Crystal	Space group	Method	Result
magnesium cadmium telluride (MgCd₃Te₄)	No. 38	r2SCAN+rVV10	hole mass (along a) 0.54 m_e; hole mass (along c) 0.67 m_e; hole mass (along b) 0.86 m_e
Y(CO₃)(OH)	No. 19	r2SCAN + SOC	r2SCAN gap with the coupling 5.96 eV
Ba₃O₆P	No. 8	r²SCAN	calculated least direct gap 1.49 eV
Sr6ZnOs2O12	C2/m	r²SCAN	electron density of states mass 12 m_e; effective density of conduction states at 300 K 1.1e+21 per cm³; distance to the next conduction band of its spin 0.01 eV; hole mass 2.4 m_e; hole density of states mass 8.1 m_e; effective density of valence states at 300 K 5.7e+20 per cm³